DFT results

Calculations on the (1 0 0) facet of tetragonal IrCoNi2Al4 (space group I4mm) (6.0 Å film) with HSE yield an electronic density of states near the Fermi level (within about 0.2 eV) of 0.429 states/eV per atom.
With r²SCAN, we obtain for the (1 0 1) facet of tetragonal Mn2FeB2 (space group P4/mbm) (6.4 Å film) an electronic density of states near the Fermi level (within about 0.2 eV) of 0.543 states/eV per atom, a spin polarization around the Fermi energy of -5.78 % and a largest local spin magnetic moment μ_spin of 3.579 Bohr magnetons.
With r²SCAN, we obtain for orthorhombic WP2 an electronic density of states near the Fermi level (within about 0.4 eV) of 0.167 states/eV per atom.
Calculations on a neutral As-site vacancy (V_{As}) (site 2 of 3) in rhombohedral Ga3Al4As7 (space group R3) (28-atom cell) with r²SCAN yield a calculated max. energy gap near E_F of 1.059 eV and a calculated E_LUMO − E_HOMO of 0.000 eV.
Calculations on neutral Pd on the Te site (Pd_{Te}) (next to 3 Pd) in trigonal ZrPdTe4 (space group P-3m1) (24-atom cell) with DFT-LDA yield an electronic density of states near the Fermi level (within about 0.4 eV) of 0.419 states/eV per atom.
With GGA-PBEsol, we obtain for the (100) surface of Sr2TaO4 (space group I4/mmm) (8.0 Å film) a work function φ of 2.56 eV.
Calculations on a neutral Ge vacancy (site 2 of 2) in Si2CGe (space group Cmm2) (32-atom cell) with GGA-PBEsol yield an electronic density of states near the Fermi level (within about 0.4 eV) of 0.174 states/eV per atom.
With r²SCAN, we obtain for a Cd-on-Hf substitution (Cd_{Hf}) in rock-salt HfN (space group Fm-3m) (3.7% Cd) an electronic density of states near the Fermi level (within about 0.4 eV) of 0.266 states/eV per atom.
With HISS, we obtain for the (0 0 1) facet of tetragonal FeAlGe (space group P4/nmm) (5.5 Å film) an electronic density of states near the Fermi level (within about 0.2 eV) of 0.559 states/eV per atom.
Calculations on hexagonal Zr3Ti3Ge2P (space group P-62m) with r²SCAN yield an a of 6.976 Å and a cell parameter along the c axis of 3.741 Å.
With HSE, we obtain for a Pb-on-Al substitution (Pb_{Al}) (11-fold site) in tetragonal MgPtAl5 (space group P4/mmm) (1 in 20) (remark: doubtful: it includes the strain energy of another functional's geometry) a substitutional energy of 1.34 eV.
With HSE, we obtain for the (1 0 0) facet of orthorhombic ZnSnN2 (space group Pna2_1) (8.8 Å film) a calculated band gap of 0.86 eV.